Ca2La8Cr5Ti5O30 (P-1)
functional: r²SCAN+U
hole mass (at 10° from a): 2.9 m_e
hole mass (at 11° from the normal to the ac plane): 6.5 m_e

PaSeSBr (#156)
functional: r²SCAN+rVV10
hole mass (in the ab plane): 1.8 m_e
hole mass (along c): 1.6 m_e